Simulation summary

According to r2SCAN+rVV10 with HSE06 band edges, a Bi-on-Sb substitution (BiSb) in zinc-blende InSb (F-43m, cubic) (remark: this method missed its lab check) has a single stable charge state of the dopant of 0.00 e.
According to DD-RSH-CAM, a La-on-Ga substitution (LaGa) in luzonite-type Ga<sub>3</sub>AlAs<sub>4</sub> (an ordered alloy) has a single stable charge state of the dopant of 0.00 e.